DFT results

unsupported 8-cation-layer ZrO$_{2}$ (011) slab cleaved from the monoclinic P21/c phase, after adsorption of 5 H$_{2}$O per 38 Å² on each of the two surfaces by r2SCAN+rVV10 (remark: not checked against measurements) → diagonal component of the surface stress tensor along the 5.13 Å cell edge (tension positive) -1.46 N/m, surface stress σ$_{s}$ perpendicular to the 5.13 Å cell vector (negative if compressive) -0.07 N/m, absolute value of the shear surface stress τ$_{xy}$ with x parallel to the 5.13 Å lattice vector 0.98 N/m
isolated HfO$_{2}$(100) slab of 7 cation layers cleaved from the bulk polar orthorhombic Pmn21 phase, clean slab, indexed to a 3.4 × 5.1 × 3.8 Å bulk cell by r2SCAN+rVV10 (remark: not checked against measurements; it may have no barrier to the lower form; only metastable) → diagonal component of the surface stress tensor along the 5.13 Å cell edge (tension positive) 0.00 N/m, surface stress σ$_{s}$ perpendicular to the 5.13 Å cell vector (negative if compressive) 3.63 N/m, absolute value of the shear surface stress τ$_{xy}$ with x parallel to the 5.13 Å lattice vector 1.81 N/m
a free-standing (100) film of 6 cation layers cut from non-polar orthorhombic (Pbcn) Hf0.5Zr0.5O2, indexed on a 4.9 × 5.7 × 5.2 Å cell, Hf and Zr in alternate planes, at -1.5% biaxial strain, bare by r2SCAN+rVV10 (remark: not checked against measurements; it may have no barrier to the lower form; only metastable) → diagonal component of the surface stress tensor along the 5.13 Å cell edge (tension positive) 2.22 N/m, surface stress σ$_{s}$ perpendicular to the 5.13 Å cell vector (negative if compressive) 5.77 N/m, absolute value of the shear surface stress τ$_{xy}$ with x parallel to the 5.13 Å lattice vector 0.02 N/m